## GaZn2SbSO5 (P1)
DFT (r2SCAN) results
electron effective mass: 0.20 m_e

## TlCdRhF6 (P312)
DFT-PBEsol results
electron effective mass: 1.54 m_e